Compound  Case  Method  Result
bare β-Si3N4(0001)  reaction SiH3* → SiH2* + H* (further dissociation; following SiH3(NiPr2) → SiH3* + NiPr2*; the grafted Si is bonded to one N of the surface), 1.50 nm² cell  HSE06-D3(BJ)//r2SCAN+rVV10  calculated gap between the highest occupied and lowest unoccupied levels of the unreacted thin slab (surface states included) 3.58 eV; vacuum-referenced highest occupied level of the unreacted slab -5.97 eV; pre-reaction slab LUMO (vs. vacuum) -2.39 eV; calculated E_LUMO − E_HOMO of the thin slab in the TS configuration (surface states counted) 3.24 eV; calculated band gap of the thin slab with adsorbed products (surface states included) 3.01 eV
hydroxylated α-cristobalite SiO2(101) (4.9 OH/nm², single silanols)  etch step (*O)SiF(CH3)2 + HCl(g) → *OH + SiClF(CH3)2(g) (HCl breaking the last Si-O back bond), cell area 1.63 nm²  HSE06-D3(BJ)//r2SCAN+rVV10  calculated gap between the highest occupied and lowest unoccupied levels of the thin slab before reaction, including surface states 7.29 eV; vacuum-aligned HOMO level of the starting slab -8.41 eV; E_LUMO (slab, before reaction, vs. vacuum) -1.11 eV; calculated thin-slab energy gap at the reaction saddle point, taking surface states into account 6.61 eV; calculated thin-slab E_gap incl. surface states after reaction and desorption of any volatile product 7.75 eV; vacuum-aligned highest occupied level of the product slab, free of gaseous products -9.19 eV